Compound	Symmetry	Theory	Energy of formation [eV/atom]
Ba5Mg	C2/m	PET-OMat-S (machine-learned potential)	0.0